Computed values

compound	space group	functional	result
LiSn	No. 10	phonons alone in r2SCAN, at 300 K	electron mean free path λ at 300 K (r2SCAN) 9.8 nm
CaSiBr	No. 164	PBE	ΔHf -1.17 eV per atom
HfI3	No. 193	r2SCAN+D4	ΔHf -1.01 eV per atom
TlF	No. 129	G0W0 with spin-orbit coupling	calculated band-gap energy 4.53 eV
La2GeI2	No. 164	HSE06+D3	calculated direct band gap 0.64 eV; ρ 5.62 g cm⁻³; signed distance to the hull of all other phases (positive above) 0 meV per atom
AgScSe2	No. 166	a calculation of effective masses (r2SCAN on HSE06's structure, without spin-orbit coupling)	avg. mh* 0.37 m_0; electron DOS mass 2.96 m_0; effective electron mass mn* in the direction of lowest mass 1.05 m_0; largest principal value of the conduction-band effective mass tensor 1.94 m_0; splitting between the lowest and next conduction bands at the conduction band minimum 1.38 eV; hole density-of-states effective mass 0.73 m_0
Hg2WO4	No. 13	HSE06	calculated band-gap energy 2.79 eV
CuZnSeBr	No. 59	r2SCAN+D4	ΔHf -0.56 eV per atom
LuBe5	No. 191	r2SCAN	bulk resistivity at room temperature 10.9 uOhm cm
double perovskite Ba2CoMoO6	-	harmonic phonons (r2SCAN+U, with PBE+U's Born charges)	r2SCAN+U frequency of the lowest zone-center optical mode (imaginary reported as negative) 120 cm-1; highest Γ-point phonon frequency without LO-TO splitting (r2SCAN+U) 773 cm-1; wavenumber of the softest cell-doubling mode from r²SCAN+U (negative when imaginary) 81 cm-1; r2SCAN+U most negative phonon frequency (0 if no imaginary modes) 0 cm-1; maximum phonon frequency (r2SCAN+U) 773 cm-1; average phonon frequency (r2SCAN+U) 304 cm-1
AgNO3·H2O	No. 5	r2SCAN	ΔHf -0.55 eV per atom
CaNi2Si2	I4/mmm	r2SCAN, from the optical spectrum	Drude plasma frequency 5.51 eV